Simulation summary

KEuP₃O₉ (space group #188) | r2SCAN | nearest-neighbour bond length d(P–O) 1.49 angstrom | nearest-neighbour bond length d(Eu–O) 2.49 angstrom | nearest-neighbour bond length d(K–O) 2.78 angstrom
Cu2TiSn (space group P4/mmm) | r2SCAN | nearest-neighbour bond length d(Cu–Sn) 2.79 angstrom | nearest-neighbour bond length d(Cu–Ti) 2.79 angstrom
Sr₂CeMgS₅ (space group #36) | r2SCAN | nearest-neighbour bond length d(Mg–S) 2.38 angstrom | nearest-neighbour bond length d(Ce–S) 2.70 angstrom | nearest-neighbour bond length d(Sr–S) 2.96 angstrom
RbYBe2Cl8 (space group R-3) | r2SCAN+rVV10 | nearest-neighbour bond length d(Be–Cl) 1.93 angstrom | nearest-neighbour bond length d(Y–Cl) 2.65 angstrom | nearest-neighbour bond length d(Rb–Cl) 3.55 angstrom
NaCl-type TmP | r2SCAN | nearest-neighbour bond length d(Tm–P) 2.79 angstrom
Tl₃TmBi₂Te₆ (space group #12) | r2SCAN+rVV10 | nearest-neighbour bond length d(Tm–Te) 3.06 angstrom | nearest-neighbour bond length d(Bi–Te) 3.14 angstrom | nearest-neighbour bond length d(Tl–Te) 3.38 angstrom
CaIrF6·2H2O (space group P21/c) | r2SCAN | nearest-neighbour bond length d(O–H) 0.97 angstrom | nearest-neighbour bond length d(H–F) 1.70 angstrom | nearest-neighbour bond length d(Ir–F) 1.91 angstrom | nearest-neighbour bond length d(Ca–F) 2.29 angstrom
FeRh₉Pt₂ (space group #123) | r2SCAN | nearest-neighbour bond length d(Fe–Rh) 2.66 angstrom | nearest-neighbour Rh–Rh distance 2.66 angstrom | nearest-neighbour bond length d(Rh–Pt) 2.69 angstrom
TlAcSe₂ (space group #166) | r2SCAN+rVV10 | nearest-neighbour bond length d(Ac–Se) 3.11 angstrom | nearest-neighbour bond length d(Tl–Se) 3.36 angstrom
Li₃Mn₂Cl₈ (space group #12) | r2SCAN+U | nearest-neighbour bond length d(Mn–Cl) 2.34 angstrom | nearest-neighbour bond length d(Li–Cl) 2.49 angstrom
ScZr3C2 (space group P-3m1) | r2SCAN | nearest-neighbour bond length d(Zr–C) 2.28 angstrom | nearest-neighbour bond length d(Sc–C) 2.31 angstrom
BaMgIr (space group #129) | r2SCAN | nearest-neighbour bond length d(Mg–Ir) 2.72 angstrom | nearest-neighbour bond length d(Ba–Ir) 3.23 angstrom
Li₂MgGeO₄ (space group #31) | r2SCAN | nearest-neighbour bond length d(Ge–O) 1.76 angstrom | nearest-neighbour bond length d(Li–O) 1.94 angstrom | nearest-neighbour bond length d(Mg–O) 1.97 angstrom
K2PuO4 (space group I4/mmm) | r2SCAN+U | nearest-neighbour bond length d(Pu–O) 1.88 angstrom | nearest-neighbour bond length d(K–O) 2.71 angstrom
Na₄U₃MoN₈ (space group #166) | r2SCAN | nearest-neighbour bond length d(U–N) 2.21 angstrom | nearest-neighbour bond length d(Mo–N) 2.26 angstrom | nearest-neighbour bond length d(Na–N) 2.61 angstrom
Y₃Mg₃Pt₂Au (space group #189) | r2SCAN | nearest-neighbour bond length d(Mg–Au) 2.75 angstrom | nearest-neighbour bond length d(Mg–Pt) 2.84 angstrom | nearest-neighbour bond length d(Y–Pt) 3.02 angstrom
MnCo3B4 (space group Pm) | r2SCAN | nearest-neighbour B–B distance 1.80 angstrom | nearest-neighbour bond length d(Co–B) 2.07 angstrom | nearest-neighbour bond length d(Mn–B) 2.12 angstrom